Formula & Symmetry & System & Theory & Remark & Fermi contact contribution to the ⁵¹V hyperfine coupling [MHz] & Dipolar ⁵¹V hyperfine coupling T (A∥ = a$_{iso}$ + 2T) [MHz] \\
\hline
C-type yttrium(III) oxide & - & vanadium-for-Y substitution, charge -1, spin 3/2, on the Y site with 6 O at a mean 2.28 Å, about S6 symmetry, nucleus: V with 6 O at 2.27 Å, part of the defect and with the most spin & hybrid DFT (HSE06) & transition-metal guests' couplings missed their lab check; the orbital term is left out, and may be large & -128 & 6.63 \\
zincblende Si$_{0.5}$Ge$_{0.5}$ & - & vanadium interstitial, an ordered alloy, charge +1, spin 2, about Td symmetry, nucleus: V with 4 Si at 2.51 Å and 6 Ge at 2.80 to 2.82 Å, part of the defect and with the most spin & hybrid DFT (HSE06) & transition-metal guests' couplings missed their lab check; the ground state is unsure; a mean over unlike nuclei or directions; the orbital term is left out, and may be large & -62.8 & 0.00 \\
B1 magnesia & - & vanadium-for-Mg substitution, charge +2, spin 1/2, about D4h symmetry, nucleus: V with 6 O at 1.90 to 1.99 Å, part of the defect and with the most spin & r2SCAN on HSE06 geometries & transition-metal guests' couplings missed their lab check; the orbital term is left out, and may be large & -97.3 & -102 \\
wurtzite aluminum nitride & P6$_3$mc & vanadium-for-Al substitution, charge -1, spin 3/2, about C1 symmetry, nucleus: V with 4 N at 2.06 to 2.11 Å, part of the defect and with the most spin & PBEsol on HSE06 geometries & transition-metal guests' couplings missed their lab check; the orbital term is left out, and may be large & -73.2 & 9.78 \\